Formula & Symmetry & Method & Result \\
\hline
MnCoZn$_{4}$ & P4/mmm & DFT-PBEsol & elastic stiffness c13 116.9 GPa; elastic stiffness c33 130.4 GPa; elastic stiffness c44 95.00 GPa; largest on-site spin moment 2.646 μ_B; Hill-averaged Poisson ratio 0.319; polycrystalline P-wave velocity 4.861 km/s \\
Ti$_{3}$Pd$_{2}$Zn & P4mm & DFT-PBEsol & elastic stiffness c13 140.1 GPa; elastic stiffness c33 163.4 GPa; elastic stiffness c44 83.01 GPa; largest on-site spin moment 0.386 μ_B; direction-averaged Drude plasma frequency 2.988 eV; in-plane Drude plasma frequency 3.196 eV \\
Sn2ZrSiO6 & R3 & rVV10 & elastic stiffness c13 16.20 GPa; elastic stiffness c33 27.54 GPa; elastic stiffness c44 13.01 GPa; Hill-averaged Poisson ratio 0.254 \\
La2TeSeH2 & P-6m2 & DFT-PBEsol & elastic stiffness c13 38.07 GPa; elastic stiffness c33 142.1 GPa; elastic stiffness c44 51.48 GPa; Hill-averaged Poisson ratio 0.224; polycrystalline P-wave velocity 4.593 km/s; polycrystalline shear wave velocity 2.739 km/s \\
NiPtSb$_{2}$ & P-3m1 & DFT-PBEsol & elastic stiffness c13 102.5 GPa; elastic stiffness c33 222.2 GPa; elastic stiffness c44 51.17 GPa; Hill-averaged Poisson ratio 0.349; polycrystalline P-wave velocity 4.189 km/s; polycrystalline shear wave velocity 2.017 km/s \\
SrCu3 & R-3m & DFT-PBEsol & elastic stiffness c13 21.18 GPa; elastic stiffness c33 93.57 GPa; elastic stiffness c44 14.15 GPa; direction-averaged Drude plasma frequency 5.214 eV; in-plane Drude plasma frequency 6.056 eV; free-carrier plasma energy in the c direction 2.865 eV \\
AuNi2Zn & I-4m2 & DFT-PBEsol & elastic stiffness c13 164.8 GPa; elastic stiffness c33 231.5 GPa; elastic stiffness c44 78.41 GPa; direction-averaged Drude plasma frequency 4.691 eV; in-plane Drude plasma frequency 4.516 eV; free-carrier plasma energy in the c direction 5.023 eV \\
TiIrRhPb & I-4m2 & DFT-PBEsol & elastic stiffness c13 157.8 GPa; elastic stiffness c33 335.8 GPa; elastic stiffness c44 72.21 GPa; Hill-averaged Poisson ratio 0.340; polycrystalline P-wave velocity 4.613 km/s; polycrystalline shear wave velocity 2.273 km/s \\
YIrP$_{2}$ & I-4m2 & DFT-HSE06 & elastic stiffness c13 118.5 GPa; elastic stiffness c33 277.3 GPa; elastic stiffness c44 98.25 GPa; Hill-averaged Poisson ratio 0.297; polycrystalline P-wave velocity 5.514 km/s; polycrystalline shear wave velocity 2.966 km/s \\
Pd2AuAl & P4/mmm & DFT-PBEsol & elastic stiffness c13 163.5 GPa; elastic stiffness c33 212.3 GPa; elastic stiffness c44 82.44 GPa; Hill-averaged Poisson ratio 0.366; polycrystalline P-wave velocity 4.508 km/s; polycrystalline shear wave velocity 2.070 km/s \\
CsCdP & P63/mmc & PBEsol+D3(BJ) & elastic stiffness c13 12.54 GPa; elastic stiffness c33 47.22 GPa; elastic stiffness c44 16.82 GPa; Hill-averaged Poisson ratio 0.241; polycrystalline P-wave velocity 3.614 km/s; polycrystalline shear wave velocity 2.112 km/s \\
NbPt & P4/mmm & DFT-PBEsol & elastic stiffness c13 186.5 GPa; elastic stiffness c33 435.7 GPa; elastic stiffness c44 168.8 GPa; Hill-averaged Poisson ratio 0.286; polycrystalline P-wave velocity 5.326 km/s; polycrystalline shear wave velocity 2.915 km/s \\
indium arsenate & I4$_{1}$/amd & DFT-r2SCAN & elastic stiffness c13 122.6 GPa; elastic stiffness c33 368.5 GPa; elastic stiffness c44 67.63 GPa; Hill-averaged Poisson ratio 0.322; polycrystalline P-wave velocity 6.390 km/s; polycrystalline shear wave velocity 3.276 km/s \\
TiPtPd$_{2}$ & P4/mmm & DFT-HSE06 & elastic stiffness c13 159.1 GPa; elastic stiffness c33 332.3 GPa; elastic stiffness c44 127.3 GPa; Hill-averaged Poisson ratio 0.292; polycrystalline P-wave velocity 5.316 km/s; polycrystalline shear wave velocity 2.883 km/s \\
InAl$_{4}$As$_{4}$P & R3m & DFT-PBEsol & elastic stiffness c13 38.31 GPa; elastic stiffness c33 138.2 GPa; elastic stiffness c44 32.41 GPa; Hill-averaged Poisson ratio 0.277; Vickers hardness (empirical model) 5.622 GPa; polycrystalline P-wave velocity 5.531 km/s \\
BaCaBiPO6 & R3 & DFT-PBEsol & elastic stiffness c13 83.78 GPa; elastic stiffness c33 232.3 GPa; elastic stiffness c44 41.19 GPa; Hill-averaged Poisson ratio 0.331; polycrystalline P-wave velocity 5.561 km/s; polycrystalline shear wave velocity 2.798 km/s \\
FrScSe$_{2}$ & R-3m & DFT-PBEsol & elastic stiffness c13 25.01 GPa; elastic stiffness c33 93.44 GPa; elastic stiffness c44 27.08 GPa; Hill-averaged Poisson ratio 0.248; polycrystalline P-wave velocity 3.533 km/s; polycrystalline shear wave velocity 2.044 km/s \\
ZrHf$_{2}$Ru & P4mm & DFT-PBEsol & elastic stiffness c13 93.59 GPa; elastic stiffness c33 191.4 GPa; elastic stiffness c44 69.73 GPa; direction-averaged Drude plasma frequency 4.675 eV; in-plane Drude plasma frequency 4.997 eV; free-carrier plasma energy in the c direction 3.954 eV \\
Sr$_{2}$PbS$_{3}$ & P-3m1 & DFT-PBEsol & elastic stiffness c13 40.74 GPa; elastic stiffness c33 87.37 GPa; elastic stiffness c44 44.98 GPa; Hill-averaged Poisson ratio 0.253; polycrystalline P-wave velocity 4.443 km/s; polycrystalline shear wave velocity 2.554 km/s \\
Mo3S5Se & P3m1 & rVV10 & elastic stiffness c13 16.36 GPa; elastic stiffness c33 52.35 GPa; elastic stiffness c44 15.08 GPa; Hill-averaged Poisson ratio 0.241 \\
AuAlS$_{2}$ & R-3m & rev-vdW-DF2 & elastic stiffness c13 49.33 GPa; elastic stiffness c33 329.4 GPa; elastic stiffness c44 11.79 GPa; Hill-averaged Poisson ratio 0.338; polycrystalline P-wave velocity 4.460 km/s; polycrystalline shear wave velocity 2.205 km/s \\
CdTi$_{2}$C & R3m & DFT-PBEsol & elastic stiffness c13 55.63 GPa; elastic stiffness c33 218.0 GPa; elastic stiffness c44 24.36 GPa; Hill-averaged Poisson ratio 0.323; polycrystalline P-wave velocity 5.537 km/s; polycrystalline shear wave velocity 2.834 km/s \\
Ba$_{2}$Au & P-3m1 & DFT-PBEsol & elastic stiffness c13 7.60 GPa; elastic stiffness c33 17.22 GPa; elastic stiffness c44 4.69 GPa; Hill-averaged Poisson ratio 0.298; polycrystalline P-wave velocity 1.969 km/s; polycrystalline shear wave velocity 1.056 km/s \\
CdHg$_{2}$Zn$_{2}$S$_{5}$ & R3m & DFT-PBEsol & elastic stiffness c13 47.88 GPa; elastic stiffness c33 119.6 GPa; elastic stiffness c44 18.32 GPa; Hill-averaged Poisson ratio 0.356; polycrystalline P-wave velocity 3.967 km/s; polycrystalline shear wave velocity 1.877 km/s \\